DFT results

[PET-OMAD-S (machine-learned potential)] ordered In0.75Ga0.25N in Pm-3m, No. 221: modulus of rigidity (Hill average) = 106.5 GPa, E_VRH = 266.4 GPa, elastic stiffness coefficient c11 = 281.2 GPa, elastic stiffness coefficient c12 = 127.2 GPa, elastic stiffness coefficient c44 = 132.3 GPa, Poisson's ratio (Voigt–Reuss–Hill average) = 0.251
[PET-OMat-S (machine-learned potential)] Cu2Mn2AsSb in P4mm, No. 99: modulus of rigidity (Hill average) = 17.45 GPa, E_VRH = 48.05 GPa, elastic stiffness coefficient c11 = 96.35 GPa, elastic stiffness coefficient c12 = 25.60 GPa, elastic stiffness coefficient c13 = 58.40 GPa, elastic stiffness coefficient c33 = 147.1 GPa
[SevenNet-l3i5 (machine-learned potential)] TiWCN in R3m, No. 160: modulus of rigidity (Hill average) = 87.58 GPa, E_VRH = 241.3 GPa, elastic stiffness coefficient c11 = 447.9 GPa, elastic stiffness coefficient c12 = 280.5 GPa, elastic stiffness coefficient c13 = 260.4 GPa, elastic stiffness coefficient c33 = 464.0 GPa
[DFT-LDA] 1T-hafnium disulfide in P-3m1, No. 164: modulus of rigidity (Hill average) = 32.07 GPa, E_VRH = 77.32 GPa, elastic stiffness coefficient c11 = 155.9 GPa, elastic stiffness coefficient c12 = 29.24 GPa, elastic stiffness coefficient c13 = 8.98 GPa
[MACE-MPA-0 (machine-learned potential)] TiW2NbCo8 in R3m: modulus of rigidity (Hill average) = 88.57 GPa, E_VRH = 233.8 GPa, elastic stiffness coefficient c11 = 349.3 GPa, elastic stiffness coefficient c12 = 170.8 GPa, elastic stiffness coefficient c13 = 148.4 GPa, elastic stiffness coefficient c33 = 314.8 GPa
[MACE-MPA-0 (machine-learned potential)] FeCo3PtNi3 in P-4m2, No. 115: modulus of rigidity (Hill average) = 100.3 GPa, E_VRH = 258.3 GPa, elastic stiffness coefficient c11 = 283.2 GPa, elastic stiffness coefficient c12 = 159.9 GPa, elastic stiffness coefficient c13 = 161.5 GPa, elastic stiffness coefficient c33 = 296.3 GPa
[MACE-MPA-0 (machine-learned potential)] tungsten mononitride in P63mc, No. 186: modulus of rigidity (Hill average) = 81.98 GPa, E_VRH = 219.1 GPa, E − E(WC-type) = 94.67 meV per atom [experimental value: WN (phase not stated): Young's modulus 390 GPa (single crystal)]
[PET-MAD-S 1.6 (machine-learned potential)] Si3C2Ge in P3m1: modulus of rigidity (Hill average) = 80.56 GPa, E_VRH = 204.5 GPa, elastic stiffness coefficient c11 = 238.8 GPa, elastic stiffness coefficient c12 = 60.55 GPa, elastic stiffness coefficient c13 = 113.2 GPa, elastic stiffness coefficient c33 = 313.3 GPa
[DFT (PBEsol)] Ga4PAs2Sb in P3m1, No. 156: modulus of rigidity (Hill average) = 38.04 GPa, E_VRH = 95.62 GPa, elastic stiffness coefficient c11 = 119.4 GPa, elastic stiffness coefficient c12 = 45.01 GPa, elastic stiffness coefficient c13 = 28.82 GPa, elastic stiffness coefficient c33 = 145.8 GPa
[EAM (force field)] PdAuAg6 in P4/mmm, No. 123: modulus of rigidity (Hill average) = 35.54 GPa, E_VRH = 96.46 GPa, elastic stiffness coefficient c11 = 137.8 GPa, elastic stiffness coefficient c12 = 99.63 GPa, elastic stiffness coefficient c13 = 99.87 GPa, elastic stiffness coefficient c33 = 137.8 GPa
[DFT (PBE)] sulfur in P3121, No. 152: modulus of rigidity (Hill average) = 8.04 GPa, E_VRH = 20.49 GPa, elastic stiffness coefficient c11 = 12.24 GPa, elastic stiffness coefficient c12 = 5.67 GPa, elastic stiffness coefficient c13 = 9.99 GPa [experimental value: S (Fddd): Young's modulus 19.5 GPa; S (amorphous, glassy): shear modulus 2.1 GPa (273 K)]
[GFN1-xTB (tight binding)] ordered GaP0.8As0.2 in Cm, No. 8: modulus of rigidity (Hill average) = 37.22 GPa, E_VRH = 94.12 GPa, Poisson's ratio (Voigt–Reuss–Hill average) = 0.265, empirically estimated Vickers hardness = 5.620 GPa, longitudinal wave velocity of the polycrystalline aggregate = 5.394 km s⁻¹, vt (polycrystal) = 3.052 km s⁻¹